Ta2Ba3O7 (space group I4/mmm, tetragonal) / r2SCAN / volume: 15.0 Å³ per atom
MoSe2 (space group P-6m2, hexagonal) / r2SCAN / powder d: 3.08 pm/V / largest d with pump and harmonic polarised alike: 4.46 pm/V / Miller ratio: 0.003 pm/V